First-principles data

- TiSiO4 (Cmmm): GW (G0W0@PBE) computed minimum vertical band gap 2.841 eV
- Pd6SiGe2 (P-6): GGA-PBEsol E_form -0.64 eV atom⁻¹
- SnGeSeS3 (P1): GGA-PBEsol cell volume per atom 26.3 Å³ per atom
- V2CO2, sheet: GGA-PBEsol WF 6.60 eV
- tetragonal rutile VO2, +2.4% isotropic strain within the (001) plane: BLYP net spin moment 0.33 μB/atom
- ScTaSe2Te2, sheet: GGA-PBE DOS near E_F (about ±0.2 eV) 0.272 states/eV per atom
- Ta5MoN6 (P-31m): SevenNet-l3i5 (machine-learned potential) lowest zone-center optical phonon frequency (negative if imaginary) -93.77 cm⁻¹
- PbB2SiO6 (R-3): SevenNet-0 (machine-learned potential) Voigt–Reuss–Hill shear modulus 54.72 GPa, E_Hill 143.5 GPa, stiffness matrix element C11 293.6 GPa, stiffness matrix element C12 83.46 GPa, stiffness matrix element C13 89.94 GPa, stiffness matrix element C33 124.4 GPa